BEEF-vdW on rev-vdW-DF2 geometries run on adsorbate-free Al(111) surface, ordered monolayer of the alkyne C8H6 (R-C≡CH → RCC* + ½ H2, R = phenyl), grafting density 4.15 molecules/nm², 2 per simulation cell (remark: not checked against measurements) finished: work function Φ of the uncoated substrate = 4.27 eV